compound & symmetry & system & method & calculated max. energy gap near EF [eV] & calculated E_LUMO − E_HOMO [eV] & net magnetic moment of the simulation cell (spin only) [Bohr magnetons] & maximum atom-resolved spin moment [Bohr magnetons] \\
\hline
CsH6AsC2Se2 & C2/c & Ge substituting for As, 1 in 4 & HSE06 & 1.869 & 1.611 & 1 & 0.297 \\